Calculated properties

PET-MAD, on structures that it relaxed and DFT didn't run on Mn₂Co₃Al intermetallic [Cmmm], (010) facet (remark: on the MnCo side of (010), with the saddle 1.10 eV below the gas) finished: N₂ dissociation barrier starting from the gas-phase molecule, with energies and relaxed structures from a machine-learned interatomic potential = 0.00 eV
PET-MAD, on structures that it relaxed and DFT didn't run on MgTi₃Co₄ intermetallic [R3̄m], (0001) facet (remark: on the Co side of (0001)) finished: N₂ dissociation barrier starting from the gas-phase molecule, with energies and relaxed structures from a machine-learned interatomic potential = 0.00 eV
PET-MAD, on structures that it relaxed and DFT didn't run on Ho₄PdGa₁₂ intermetallic [Im3̄m], (111) facet (remark: on (111), next to Ga, Ho and Pd) finished: N₂ dissociation barrier starting from the gas-phase molecule, with energies and relaxed structures from a machine-learned interatomic potential = 1.38 eV, energy barrier for N₂(ads) dissociation from a machine learning force field (MLFF), with structures optimised by the same model = 1.86 eV, energy of the N₂ dissociation transition state, optimised and evaluated with a machine-learned interatomic potential = 1.384 eV
PET-MAD, on structures that it relaxed and DFT didn't run on VSiO₃ (110) surface [C2/c] (remark: on (110), with the saddle 0.18 eV below the gas) finished: N₂ dissociation barrier starting from the gas-phase molecule, with energies and relaxed structures from a machine-learned interatomic potential = 0.00 eV